Cs2CaTa6Cl18 (#148)
functional: DFT (r2SCAN)
Cs 5p orbital occupancy per atom: 6.0
VBM-referenced center of mass of the occupied Cs 5p partial DOS: -8.68 eV
Ta 5d orbital occupancy per atom: 3.5
VBM-referenced center of mass of the occupied Ta 5d partial DOS: -3.17 eV
Cl 3p orbital occupancy per atom: 5.4
VBM-referenced center of mass of the occupied Cl 3p partial DOS: -4.52 eV

Y3Au2Ga9 (#71)
functional: DFT (r2SCAN)
Y 4d orbital occupancy per atom: 2.2
mean energy of the filled yttrium 4d states measured from the Fermi level: -2.64 eV
Au 5d orbital occupancy per atom: 9.5
mean energy of the filled gold 5d states measured from the Fermi level: -5.69 eV
Ga 4s orbital occupancy per atom: 1.1
mean energy of the filled gallium 4s states measured from the Fermi level: -7.04 eV

sodium disilicate (Na2Si2O5) (#14)
functional: DFT (r2SCAN)
Si 3p orbital occupancy per atom: 0.9
VBM-referenced center of mass of the occupied Si 3p partial DOS: -4.38 eV
O 2p orbital occupancy per atom: 5.2
VBM-referenced center of mass of the occupied O 2p partial DOS: -2.40 eV

CuInSn2Se5 (Cmc21)
functional: r2SCAN+rVV10
Cu 3d orbital occupancy per atom: 9.6
mean energy of the filled copper 3d states measured from the Fermi level: -2.26 eV
In 5s orbital occupancy per atom: 1.1
mean energy of the filled indium 5s states measured from the Fermi level: -5.80 eV
In 5p orbital occupancy per atom: 1.6
Sn 5s orbital occupancy per atom: 1.7

La4Ga2O9 (#14)
functional: DFT (r2SCAN)
Ga 4p orbital occupancy per atom: 0.8
VBM-referenced center of mass of the occupied Ga 4p partial DOS: -2.58 eV
O 2p orbital occupancy per atom: 4.8
VBM-referenced center of mass of the occupied O 2p partial DOS: -1.27 eV

La2RhPtIn4 (#38)
functional: DFT (r2SCAN)
Pt 5d orbital occupancy per atom: 8.9
mean energy of the filled platinum 5d states measured from the Fermi level: -3.52 eV
In 5s orbital occupancy per atom: 1.1
mean energy of the filled indium 5s states measured from the Fermi level: -6.03 eV
In 5p orbital occupancy per atom: 2.0
mean energy of the filled indium 5p states measured from the Fermi level: -2.84 eV

Cr2MnGaN (Pmm2)
functional: DFT (r2SCAN)
Cr 3d orbital occupancy per atom: 4.9
mean energy of the filled chromium 3d states measured from the Fermi level: -2.42 eV
Mn 3d orbital occupancy per atom: 5.5
mean energy of the filled manganese 3d states measured from the Fermi level: -3.22 eV
Ga 4s orbital occupancy per atom: 1.3
mean energy of the filled gallium 4s states measured from the Fermi level: -7.37 eV

Sc5Pt4Au (P4/mmm)
functional: DFT (r2SCAN)
Sc 3d orbital occupancy per atom: 1.8
mean energy of the filled scandium 3d states measured from the Fermi level: -3.00 eV
Pt 5d orbital occupancy per atom: 9.0
mean energy of the filled platinum 5d states measured from the Fermi level: -3.88 eV
Au 5d orbital occupancy per atom: 9.6
mean energy of the filled gold 5d states measured from the Fermi level: -5.16 eV

Sc2Mg2Cu2AuZn (#115)
functional: DFT (r2SCAN)
Zn 3d orbital occupancy per atom: 10
mean energy of the filled zinc 3d states measured from the Fermi level: -7.40 eV

LaMg2VN4 (Pmn21)
functional: DFT (r2SCAN)
La 5d orbital occupancy per atom: 1.5
VBM-referenced center of mass of the occupied La 5d partial DOS: -2.29 eV
La 4f orbital occupancy per atom: 0.2
VBM-referenced center of mass of the occupied La 4f partial DOS: -1.47 eV
V 3d orbital occupancy per atom: 3.1
VBM-referenced center of mass of the occupied V 3d partial DOS: -2.64 eV

C32H30Fe2N4O2 (#2)
functional: r2SCAN+rVV10
N 2p orbital occupancy per atom: 3.2
VBM-referenced center of mass of the occupied N 2p partial DOS: -5.36 eV
H 1s orbital occupancy per atom: 0.7
VBM-referenced center of mass of the occupied H 1s partial DOS: -6.70 eV
Fe 3d orbital occupancy per atom: 6.7
VBM-referenced center of mass of the occupied Fe 3d partial DOS: -0.60 eV

La2WN4 (Fddd)
functional: DFT (r2SCAN)
La 5d orbital occupancy per atom: 1.4
VBM-referenced center of mass of the occupied La 5d partial DOS: -2.26 eV
La 4f orbital occupancy per atom: 0.2
VBM-referenced center of mass of the occupied La 4f partial DOS: -1.34 eV
W 5d orbital occupancy per atom: 3.6
VBM-referenced center of mass of the occupied W 5d partial DOS: -3.25 eV